Simulation summary

crystal & space group & theory & result \\
\hline
Zr3SnO8 & P2 & DFT (r2SCAN) & piezoelectric d coefficient for hydrostatic loading 0.5 pC/N; lowest principal piezoelectric d coefficient (E ∥ polar axis) -0.7 pC/N; highest piezoelectric charge constant in shear 24.1 pC/N; highest piezoelectric coupling k² for thickness-shear vibration 7.7 % \\
Cl6 F1 Ge2 Sc1 & No. 187 & rev-vdW-DF2 & volume 26 Å³/atom \\
Sr(IO3)2·H2O & No. 15 & DFT (r2SCAN) & total magnetic moment per atom 0.0 μB/atom \\
CeRuGa2 & Cmcm & DFT (r2SCAN) & total magnetic moment per atom 0.0 μB/atom \\
B2 C2 La1 & No. 127 & r2SCAN, Reuss's bound at 300 K & r2SCAN Reuss-averaged bulk modulus at room temperature 150 GPa \\
As4 S3 Te3 & No. 4 & DFT (r2SCAN) & volume 29 Å³/atom \\
Bi3 Cs1 Tl4 & No. 166 & DFT (r2SCAN) & current spin polarization (I_maj − I_min)/(I_maj + I_min) 0.0 %; max. eigenvalue of the ωp tensor 3.45 eV; electron mean free path–resistivity product λρ_0 39.6 10⁻¹⁶ Ω m²; resistivity times electron mean free path along the axis where the product is smallest 26.6 10⁻¹⁶ Ω m²; rms Fermi velocity 5.65 10⁵ m/s \\
C10 N20 Sr4 Zr3 & No. 17 & DFT (r2SCAN) & formation enthalpy -0.8 eV/atom \\
WOBr2 & C2/m & r2SCAN+rVV10, from the optical spectrum & plasma frequency of the conduction electrons 3.37 eV \\
Br4 Ge1 Na2 & No. 42 & DFT (r2SCAN) & ε∞ 3.77 \\
Bi1 Cd1 O3 & No. 146 & vdW-DF3-opt2 & total magnetic moment per atom 0.0 μB/atom \\
La1 Pt2 Si2 Th1 & No. 187 & DFT-PBEsol & total magnetic moment per atom 0.0 μB/atom \\
KSrBiZrO6 & F-43m & hybrid DFT (HSE06) & formation enthalpy -2.2 eV/atom \\
matlockite-type strontium bromide fluoride & No. 129 & r2SCAN+rVV10 & theoretical density 4.81 g/cm^3; formation energy with respect to competing phases -76 meV per atom; E_coh 4.87 eV/atom \\
O4 Zn2 Zr1 & No. 166 & r2SCAN+rVV10 & theoretical density 5.94 g/cm^3; formation energy with respect to competing phases 153 meV per atom; E_coh 5.39 eV/atom \\
Cs2TlBiF6 & I4/m & DFT (r2SCAN) & formation enthalpy -2.6 eV/atom \\
Ge1 Li2 Te4 Zn1 & No. 82 & DFT (r2SCAN) & formation enthalpy -0.6 eV/atom \\
Li1 Si1 Zn1 & No. 194 & DFT (r2SCAN) & theoretical density 3.64 g/cm^3; formation energy with respect to competing phases 123 meV per atom; E_coh 2.67 eV/atom; electronic DOS g(EF) 0.24 per eV per atom \\
chromic chloride & No. 193 & r2SCAN+rVV10 & DOS effective mass of electrons mde 11.60 m₀; lightest principal electron mass 1.94 m₀; heaviest principal electron mass 7.44 m₀; energy separation to the next conduction band at the CBM 0.00 eV; hole DOS mass 11.39 m₀; hole effective mass in the lightest direction 4.16 m₀ \\
Br2 Ca1 I1 Na1 & No. 2 & DFT (r2SCAN) & clamped-ion permittivity ε∞ computed with the r2SCAN functional 3.05 \\
Li1 Mg1 Pt3 Zn1 & No. 156 & DFT (r2SCAN) & volume 14 Å³/atom \\
Al1 Au1 Sc1 & No. 62 & DFT (r2SCAN) & theoretical density 8.06 g/cm^3; formation energy with respect to competing phases -88 meV per atom; E_coh 4.50 eV/atom; electronic DOS g(EF) 0.52 per eV per atom \\
Pb3 S1 Se3 Tl1 & No. 221 & isotropic Eliashberg theory in PBEsol & Tc (isotropic Migdal–Eliashberg) 4.7 K \\
LiBaBS3 & P21/c & hybrid DFT (HSE06) & theoretical band-gap energy 3.0 eV \\